HISS gives O_i near the a-Al₂O₃/a-InGaZnO₄ interface (0.5 Å deep in the amorphous InGaZnO₄ measured from interface #1, number of bonds: 1 to O for charge +2 e, 2 to Ga and 1 to Zn for charge -2 e) (remark: one site in one model; shallow levels aren't counted; includes a wider rearrangement of the stack; the defect moves or rebonds away from this site) a stable charge state at the a-InGaZnO₄ VBM of 2 e and an equilibrium defect charge in the n-type limit, EF = EC of amorphous InGaZnO₄ of -2 e.

HISS predicts that V_O near the a-SiO₂/a-InGaZnO₄ interface, model 2 (4.2 Å deep in the a-InGaZnO₄ layer measured from interface 1, bonded to 3 Ga) (remark: one site in one model; shallow levels aren't counted; includes a wider rearrangement of the stack; a lower structure may be missing) has a stable charge state at the a-InGaZnO₄ VBM of 2 e and an equilibrium defect charge in the n-type limit, EF = EC of amorphous InGaZnO₄ of 0.00 e.